Calculated properties

- Hf2SSe5Sn [Cm, #8]: r2SCAN+D3(BJ) lattice constant a 6.539 Å, lattice constant b 11.26 Å, lattice constant c 6.233 Å, density 6.535 g/cm³, mean distance to the nearest neighbour 2.620 Å, β of the conventional cell 90.43 °